[r²SCAN] KBrO4 (I4_1/a): mass per unit volume = 3.10 g/cm^3, E_hull (compound itself excluded from the hull) = 267 meV per atom, E_coh per atom = 2.67 eV per atom
[BEEF-vdW] Ca3InGeI5 (P3m1), compare: mixture: DFT formation energy E_form (BEEF-vdW) = -1.278 eV per atom, σ(ΔE_f) over the BEEF-vdW ensemble = 0.097 eV per atom, spread in the energy relative to the mixture of competing phases = 11 meV per atom, fraction of the ensemble in which it is lower in energy than the mixture of competing phases = 0.0 %
[GGA-PBEsol] Nb6Co8Be8Al7 (Fm-3m): mass per unit volume = 6.27 g/cm^3, D(E_F) = 0.30 per eV per atom
[r²SCAN] BeAl2O4 (Fd-3m): mass per unit volume = 3.71 g/cm^3, E_hull (compound itself excluded from the hull) = 54 meV per atom, E_coh per atom = 6.37 eV per atom; vs experiment: BeAl2O4 (orthorhombic, Pnma): density = 3.76 g/cm³ (theoretical density)